Calculations on the (110) surface of NaFeGe2O6 in C2/c, no. 15 (thickness t = 13.1 Å) with r2SCAN (remark: not the ground state) yield an E_surf of 0.68 J m⁻².

Calculations on the (110) surface of MgHfNiZn in F-43m (11.1 Å film) with HISS+SOC (remark: doubtful: it includes the strain energy of another functional's geometry) yield an E_surf of 1.56 J m⁻².

With HSE06, we obtain for the (11-20) surface of δ-Al3Ni2 in P-3m1 (4.0 Å film) (remark: doubtful: it includes the strain energy of another functional's geometry) an E_surf of 1.84 J m⁻².

Calculations on the (110) surface of Pt4AuCu in P4/mmm (7.8 Å film) with PET-OMat-S (machine-learned potential) yield an E_surf of 1.67 J m⁻².

Calculations on the (001) surface of TiAl (titanium monoaluminide) in I4_1/amd, no. 141 (thickness t = 13.1 Å) with MS-B86bl (remark: doubtful: it includes the strain energy of another functional's geometry) yield an E_surf of 1.74 J m⁻².

Calculations on the (100) surface of BaCaCdAsBi in Cmc21 (9.1 Å film) with r2SCAN yield an E_surf of 0.67 J m⁻².

Calculations on the (100) surface of Pd5Sn in C2/m, no. 12 (thickness t = 16.5 Å) with OFR2 (remark: doubtful: it includes the strain energy of another functional's geometry) yield an E_surf of 1.67 J m⁻².

With vdW-DF2, we obtain for the (010) surface of TiMo3 in P2_1/m, no. 11 (thickness t = 8.8 Å) (remark: doubtful: it includes the strain energy of another functional's geometry) an E_surf of 2.13 J m⁻².